Calculated properties

bare Al(111) surface, N atom (in C2H6N; bonded to 2 C, and to Al of the surface) of the adsorbed product of the step Hf(NMe2)4 → Hf(NMe2)3* + NMe2*, coverage = 0.91/nm2 by r²SCAN ΔSCF on r²SCAN+rVV10 geometries (remark: its lab check passed, but had no case like this; the product may have lower forms) => nitrogen 1s electron binding energy below the Fermi level after calibration against a single experimental peak 397.63 eV
C in Fd-3m, Ca on C's site, charge -2, no free-carrier scattering by PBEsol (partly with r²SCAN force constants) + T-matrix and Boltzmann transport (remark: the same calculation in r2SCAN missed its lab check on dopants that give free carriers; from a small supercell, whose images affect the defect strongly) => lattice thermal conductivity (LTC) with 1 × 10^17 defects/cm^3 at T = 300 K 2300 W/(m·K), 300 K lattice thermal conductivity at a defect density of 1E18 cm-3 2170 W/(m·K), lattice thermal conductivity at 300 K for a defect concentration of 1 × 10¹⁹ cm⁻³ 1480 W/(m·K), κL at 300 K with 1 × 10²⁰ defects/cm³ 462 W/(m·K)
loss of one CH3CH(CH2)CH3 ligand from Al(CH3CH(CH2)CH3)2(Cp)* to give Al(CH3CH(CH2)CH3)(Cp)* and CH3CH(CH2)CH3* on the Al/Ir termination of IrAl(110) by optB88-vdW//rev-vdW-DF2 (remark: this method puts whole depositions too far uphill) => reaction energy with each species adsorbed separately -0.40 eV
CH3N(C)CH2CH2N(CH2)CH3* dissociation to CH3N(C)CH2CH2N(CH)CH3* + H* on the CoAl(110) surface exposing both Al and Co by optB88-vdW//rev-vdW-DF2 (remark: the same calculation in rev-vdW-DF2 missed its lab check) => reaction barrier measured from the adsorbed reactant 0.26 eV